Calculated properties

Sr3Al2Sn2 (space group Immm), (100) surface, 4.5 Å film
functional: PBEsol
density of states within about 0.2 eV of the Fermi energy: 1.228 states/eV per atom

Sr4SbTe2Cl (space group I4/mmm)
functional: HSE06
calculated direct gap Eg,dir: 1.798 eV

Sr3Al2Si2 (010) (space group Immm), 11.9 Å thin film
functional: PET-OMat-S (machine-learned potential)
E_surf: 0.7 J m-2

Ta3W5 (space group Im-3m)
functional: rMS-RPBEl
density of states within about 0.4 eV of the Fermi energy: 0.538 states/eV per atom